Hf1 O12 Pb1 Si2 Zr2 (C2) by DFT-PBEsol => mean interatomic distance between hafnium and its 4 nearest neighbouring atoms 1.935 Å, mean interatomic distance between lead and its 4 nearest neighbouring atoms 2.039 Å
Ge1 Hf1 N8 Si4 (P1) by DFT-PBEsol => mean interatomic distance between hafnium and its 4 nearest neighbouring atoms 2.000 Å